Calculated properties

crystal & space group & functional & volume [Å3/atom] \\
\hline
Y₂RhAg intermetallic & P4/mmm & r²SCAN & 21.9 \\